Simulation summary

Calculations on loss of a neutral Cl atom from gaseous CoCl⁻ to give Co⁻ with ωB97M-V//ωB97X-D3(BJ) (remark: not checked against measurements; the double hybrid and the other functionals disagree) yield a ΔE of dissociation at 0 K of 4.52 eV. With ωB97M-V//ωB97X-D3(BJ), we obtain for gas-phase fragmentation of the CFClBr₂⁻ anion to CFBr₂⁻ and atomic chlorine (remark: not checked against measurements) a ΔE of dissociation at 0 K of 2.16 eV. With ωB97M-V//ωB97X-D3(BJ), we obtain for the gas-phase release of a singly charged bromine cation from NBr₂⁺ to form NBr (remark: not checked against measurements) a ΔE of dissociation at 0 K of 3.60 eV. Calculations on the gas-phase dissociation SbEtCl2⁺ → SbEtCl⁺ + Cl with ωB97M-V//ωB97X-D3(BJ) (remark: not checked against measurements) yield a ΔE of dissociation at 0 K of 2.21 eV. Calculations on the gas-phase release of a singly charged iodine cation from VI₄⁺ to form VI₃ with ωB97M-V//ωB97X-D3(BJ) (remark: not checked against measurements; unsure, as CCSD(T) disagrees; includes a large, rough spin-orbit shift; the double hybrid and the other functionals disagree) yield a ΔE of dissociation at 0 K of 3.14 eV. Calculations on the reaction SeH(NH₂)⁺(g) → SeH(g) + NH₂⁺(g) with ωB97M-V//ωB97X-D3(BJ) (remark: not checked against measurements) yield a ΔE of dissociation at 0 K of 5.05 eV. Calculations on the gas-phase dissociation FeH(CO)2⁻ → Fe(CO)2 + H⁻ with ωB97M-V//ωB97X-D3(BJ) (remark: not checked against measurements; the double hybrid and the other functionals disagree; unsure, as CCSD(T) disagrees; spin-contaminated) yield a ΔE of dissociation at 0 K of 3.21 eV. With ωB97M-V//ωB97X-D3(BJ), we obtain for loss of neutral CO from YCl₃(CO)⁻ to form YCl₃⁻ in the gas phase (remark: not checked against measurements) a ΔE of dissociation at 0 K of 0.94 eV. With ωB97M-V//ωB97X-D3(BJ), we obtain for gas-phase fragmentation of the CFCl₂⁻ anion to CCl₂⁻ and atomic fluorine (remark: not checked against measurements) a ΔE of dissociation at 0 K of 4.69 eV. With ωB97M-V//ωB97X-D3(BJ), we obtain for the gas-phase dissociation GaCl(NH2)2⁺ → Ga(NH2)2⁺ + Cl (remark: not checked against measurements) a ΔE of dissociation at 0 K of 1.83 eV. Calculations on the gas-phase dissociation AlMe2(OCH2CF3)⁺ (rearranged) → AlMe2⁺ + OCH2CF3 with ωB97M-V//ωB97X-D3(BJ) (remark: not checked against measurements) yield a ΔE of dissociation at 0 K of 2.38 eV. With ωB97M-V//ωB97X-D3(BJ), we obtain for the gas-phase dissociation Nb(OEt)4⁻ → Nb(OEt)3 + OEt⁻ (remark: not checked against measurements) a ΔE of dissociation at 0 K of 2.84 eV.